First-principles data

With hybrid DFT (HSE06), we obtain for Sn6SiO8 (space group P2_1, no. 4) a calculated Eg of 2.63 eV. With hybrid DFT (HSE06), we obtain for SrZrGeO5 (space group C2/c, no. 15) a calculated Eg of 5.52 eV. Calculations on RbCuMnSe2 (space group I-4m2, no. 119) with hybrid DFT (HSE06) yield a calculated Eg of 2.64 eV. Calculations on Ag2InGaS4 (space group I-4, no. 82) with DD-r2SCANH with spin-orbit coupling yield a calculated Eg of 2.26 eV. Measurements on InS (Pnnm) find a band gap of 1.9 eV (orthorhombic). With r2SCAN+rVV10, we obtain for orthorhombic InS a calculated Eg of 1.42 eV. In experiments on AuSn (P63/mmc), the band gap is 0 eV (B8_1, a metal, no gap). Calculations on δ-AuSn (space group P6_3/mmc, no. 194) with hybrid DFT (HSE06) yield a calculated Eg of 0.00 eV. As measured, Ni2ZrGa (Fm-3m) has a band gap of 0 eV (L2_1 Heusler, a metal, no gap). Calculations on Heusler Ni2ZrGa with r2SCAN+rVV10 yield a calculated Eg of 0.00 eV. With DFT (r2SCAN), we obtain for SrAg3As2 (space group R-3m, no. 166) a calculated Eg of 0.00 eV.